| Crystal | Space group | System | Theory | Calculated E_gap [eV] | observed |
|---|---|---|---|---|---|
| AlGaSe4Zn | I-4 | at the lattice parameters of ZnGaAlS4 | DFT (LDA) | 2.19 | - |
| AsCaO8PSr2 | R3m | - | hybrid DFT (HSE06) | 6.44 | - |
| Cd4HgTe6Zn | P1 | - | hybrid DFT (HSE06) | 1.29 | - |
| Mn2Ti7 | C2/m | (001) in-plane biaxial strain of -1.6% | OFR2 | 0.00 | - |
| Pb6S2SeTe3 | Pmmm | - | DFT (r2SCAN) | 0.34 | - |
| AlNbNi4 | F-43m | - | DFT (r2SCAN) | 0.00 | - |
| HfLa2O6Sr | R-3 | - | RS-DDH | 6.08 | - |
| LaMn2Al5 | I4/mmm | on the lattice of HfMn2Al5 | DFT-PBEsol | 0.00 | - |
| BiIn2LaO6 | Pmn21 | (010) in-plane biaxial strain of -0.5% | DFT-PBEsol | 2.79 | - |
| V2Zr | P6/mmm | - | DFT (r2SCAN) | 0.00 | V2Zr (Fd-3m): band gap 0 eV (a metal, no gap) |
| H2O6P2Zr | P-3m1 | - | rev-vdW-DF2 | 4.27 | - |
| La2O7Si2 | C2/m | - | GW (G0W0 from PBEsol) | 6.87 | - |